DFT results

Q: What does DFT (r2SCAN) give for interstitial N in Al (Fm-3m) (most stable site, N next to 4 Al)?
A: The d$_{min}$(N-Al) is 1.86 Å and the distance between the N atom and the closest Al site of the perfect lattice is 1.73 Å.